Calculated properties

Q: What does BEEF-vdW give for a W-on-Zr substitution (WZr) in Ca4Zr3TaN8 [R-3m] (1 in every 6 substituted)?
A: The density of states N(E) averaged over approximately EF ± 0.4 eV is 0.217 states/eV per atom.

Task: estimate the DFT (PBEsol) result for a (001) slab of RhSb (slab thickness of about 10 Å).
Answer: work function φ 4.69 eV